single Zr adatom on L12-Zr3Al(100) with mixed Al/Zr termination, outermost atoms shifted to the lowest-energy configuration found without enlarging the as-cut cell by r2SCAN + transition-state theory with r2SCAN vibrations (remark: this method missed its lab check on pure metals' adatoms; its lowest form is Zr on Al's site plus Al adatom; may include the magnetism of the slab's underside; uses lower magnetic states in which it wasn't relaxed) -> base-10 logarithm of the defect diffusion coefficient (cm²/s) at 300 °C -10.6, log10(δD_s / cm³ s⁻¹) at 100 °C, stoichiometric crystal -39.4, log10(δD_s / cm³ s⁻¹) at 300 °C, stoichiometric crystal -28.9, log10(δD_s / cm³ s⁻¹) at 400 °C, stoichiometric crystal -26.0
wurtzite GaN [P6_3mc], Sn dopant on a Ga site by r2SCAN with HSE06 band edges (remark: this method missed its lab check) -> max. stable charge state q 1 e, minimum stable charge q_min 0.00 e